Computed values

[DFT (LDA)] RuFeTe₄ (space group P2/m) (remark: doubtful): polycrystalline shear modulus in the Voigt-Reuss-Hill approximation = 80.30 GPa, Hill Young's modulus EH = 197.8 GPa, ν_VRH = 0.231, polycrystalline longitudinal sound velocity = 5.116 km s⁻¹, polycrystalline shear wave velocity = 3.025 km s⁻¹, elastic Debye temperature θD = 361.3 K